Computed values

gaseous Bi(NHtBu)3 by PBE0-D3(BJ) => coordination bond length Bi-N, central atom to ligand 2.138 Å, intrinsic atomic orbital charge on the central Bi 1.06 e, Bader charge of the central Bi atom 1.42 e
gaseous Bi(NMe2)⁻, doublet, anion of: (dimethylamido)bismuth by ωB97X-D3(BJ) => R_Bi–N 2.185 Å